tetragonal zircon BiVO4 by r2SCANh -> ΔH_f -2.10 eV per atom
CuBO2 (space group I-42d) by r2SCAN+U -> ΔH_f -1.75 eV per atom
In4Ga3N7 (space group P3_1) by DFT (r2SCAN) -> ΔH_f -0.29 eV per atom
Cu3NbO4 (space group I-42m) by r2SCAN+U -> ΔH_f -1.50 eV per atom
TiAg2 (space group P6/mmm) by optB86b-vdW -> ΔH_f 0.06 eV per atom
Al2GeTe (space group I-42d) by r2SCANh -> ΔH_f -0.29 eV per atom
In4AsP3 (space group I-42m) by r2SCAN+rVV10 -> ΔH_f -0.35 eV per atom
V2GaAl5 (space group P4/mmm) by DFT (r2SCAN) -> ΔH_f -0.32 eV per atom
LiZn2Ge (space group Fm-3m) by DFT (r2SCAN) -> ΔH_f 0.01 eV per atom
Cu4MgTa3O12 (space group R3) by r2SCAN+U -> ΔH_f -2.23 eV per atom
Bi4Ta6Nb12O13 (space group P4mm) by DFT (r2SCAN) -> ΔH_f -1.56 eV per atom
K2Ba2FeNb3O12 (space group R3m) by r2SCAN+U -> ΔH_f -2.88 eV per atom
AlBN2 (space group P2) by DFT (r2SCAN) -> ΔH_f -1.41 eV per atom
CaYIr4 (space group P6_3mc) by DFT (r2SCAN) -> ΔH_f -0.73 eV per atom
chalcopyrite BeSiN2 by r2SCAN+rVV10 -> ΔH_f -1.46 eV per atom
Cu7MgGe8O24 (space group P2/m) by DFT (PBEsol) -> ΔH_f -1.32 eV per atom
BaYTiN3 (space group C2/c) by HSEsol -> ΔH_f -1.57 eV per atom
Na2MgSiS4 (space group C2/c) by r2SCAN+rVV10 -> ΔH_f -1.27 eV per atom
cubic perovskite LiSrH3 by r2SCAN+rVV10 -> ΔH_f -0.63 eV per atom
Zr2H3Se (space group P63/mmc) by DFT (r2SCAN) -> ΔH_f -0.68 eV per atom
SrCa3BiTe3 (space group Pm-3m) by DFT (r2SCAN) -> ΔH_f -1.59 eV per atom
TlCuO (space group Cmcm) by r2SCAN+U -> ΔH_f -0.58 eV per atom
Sn4SiTe5 (space group R3m) by r2SCAN+rVV10 -> ΔH_f -0.16 eV per atom
Mn3TiO8 (space group Pm) by r2SCAN+U -> ΔH_f -2.17 eV per atom
Nb2Mo2C3 (space group Pmn21) by DFT (r2SCAN) -> ΔH_f -0.34 eV per atom
ScTeI (space group Pmmn) by r2SCAN+D4 -> ΔH_f -1.44 eV per atom
LiMgAgZnAs2 (space group P-4m2) by DFT (r2SCAN) -> ΔH_f -0.47 eV per atom
Y4CuGa12 (space group Im-3m) by DFT (r2SCAN) -> ΔH_f -0.54 eV per atom
MgBe3S4 (space group I-42m) by DFT (r2SCAN) -> ΔH_f -1.27 eV per atom
Mn2Ga2S5 (space group P-3m1) by r2SCAN+rVV10 -> ΔH_f -0.94 eV per atom
CsRb3Ba4Fe2Nb6O24 (space group R3m) by r2SCAN+U -> ΔH_f -2.82 eV per atom
Be2GeO4 (space group Pnma) by DFT (r2SCAN) -> ΔH_f -2.41 eV per atom